| Compound | Symmetry | Case | Method | Remark | Result | experiment |
|---|---|---|---|---|---|---|
| NaIn4I5 | R-3m | +3.6% biaxial strain in the (0001) plane, other dimensions held | r2SCAN+rVV10 | - | E$_{strain}$ 10.45 meV atom⁻¹; mean biaxial stress (tension positive) 1.097 GPa | - |
| C$_2$N$_2$Te$_2$ | No. 19 | at 4 GPa | HSE06+D3 | - | theoretical minimum direct band gap 2.855 eV | - |
| Cl3FeRb | Pm-3m | - | MS1 | - | theoretical VBM–CBM gap 0.00 eV | - |
| Mg$_3$V$_2$O$_8$ | No. 166 | - | DFT (r2SCAN) | - | theoretical VBM–CBM gap 3.43 eV | Mg3V2O8 (Cmce): optical gap 3.85 eV (fundamental absorption boundary, optical absorption) |
| Mn$_3$Al$_2$Si | No. 65 | - | PET-OMat-S (machine-learned potential) | without LO-TO splitting | maximum zone-center phonon frequency (no LO-TO splitting) 363 cm⁻¹ | - |
| scheelite-type RbReO$_4$ | - | +1% biaxial strain in the (100) plane | PET-MAD-S 1.6 (machine-learned potential) | - | E$_{strain}$ 0.301 meV atom⁻¹; mean biaxial stress (tension positive) 0.274 GPa | - |
| TiV$_5$C$_4$ | No. 83 | - | SevenNet-l3i5 (machine-learned potential) | - | formation energy per atom -0.37 eV/atom | - |
| InGaAl4Sb4P2 | Cm, #8 | with the lattice vectors of InGaAl4Sb4As2 | revM11 | - | theoretical minimum direct band gap 5.306 eV | - |
| Hf$_3$NbAl$_{12}$ | No. 229 | on the lattice of Ti3NbAl12 | DFT (r2SCAN) | - | average nearest-neighbour interatomic distance 2.793 Å; average Hf-site bond length (12 nearest neighbors) 2.802 Å | - |
| Cd2AlNS2 | Cmc21 | - | DFT (LDA) | - | theoretical minimum direct band gap 1.435 eV | - |
| NaBiS$_2$ | No. 160 | - | DFT (PBEsol) | - | orientationally averaged effective hole mass (harmonic average) 0.880 m₀; arithmetic mean of the Voigt and Reuss shear moduli 18.31 GPa; VRH-averaged elastic modulus E 48.13 GPa; elastic stiffness coefficient c$_{11}$ 84.19 GPa; elastic stiffness coefficient c$_{12}$ 28.63 GPa | - |
| β-Zn2V2O7 | C2/m | +1.8% shear strain between [010] and [100] | hybrid DFT (HSE06) | - | theoretical VBM–CBM gap 3.90 eV | - |
| Ca$_2$TiO$_3$F$_2$ | No. 129 | on the lattice of Sr2TiO3F2 | DFT (r2SCAN) | - | orientationally averaged effective hole mass (harmonic average) 1.475 m₀ | - |
| Ti$_2$S$_3$ | No. 167 | on the lattice of V2S3 | hybrid DFT (HSE06) | - | theoretical VBM–CBM gap 0.00 eV | - |
| Ge$_6$SSe$_3$Te$_2$ | No. 156 | - | PET-MAD-S 1.6 (machine-learned potential) | - | V/N 24.6 Å³ per atom | - |
| Ca$_5$Cd$_4$Al | No. 123 | - | DFT (PBEsol) | without LO-TO splitting | maximum zone-center phonon frequency (no LO-TO splitting) 220 cm⁻¹ | - |
| C$_6$H$_{12}$P$_2$O$_8$ | No. 2 | - | rev-vdW-DF2 | - | theoretical minimum direct band gap 2.181 eV | - |
| C$_{12}$H$_{14}$N$_4$O$_6$Hg | No. 2 | - | DD-r2SCANH | - | theoretical minimum direct band gap 5.564 eV | - |
| SrBi$_2$O$_6$ | No. 162 | +3% uniaxial strain along [11-20], other dimensions held | MS1 | - | median of the energy distribution of optical transitions 6.681 eV; E$_{strain}$ 6.715 meV atom⁻¹; stress along the uniaxial loading direction (positive for tension) 4.750 GPa | - |
| NbRu$_4$Al$_3$ | No. 139 | - | DFT (r2SCAN) | - | near-Fermi-level density of states (DOS, window half-width ≈ 0.4 eV) 0.497 states/eV per atom; energy relative to the P4/mmm ordering 20.43 meV atom⁻¹ | - |
| ZrS | P63/mmc | - | hybrid DFT (HSE06) | - | theoretical VBM–CBM gap 0.00 eV | ZrS (NaCl type, Fm-3m): band gap 0 eV (a metal, no gap) |
| MgCd$_2$SnO$_4$ | No. 44 | - | vdW-DF | doubtful: it relaxed to a cell whose proportions differ from the given one's by over 8% | formation energy per atom -1.38 eV/atom | - |
| Ba$_4$NiNbO$_8$ | No. 65 | - | DFT (PBEsol) | - | formation energy per atom -2.59 eV/atom | - |
| MnIr$_4$Al$_5$ | No. 123 | - | DFT (LDA) | - | net spin moment 0.13 μB/atom | - |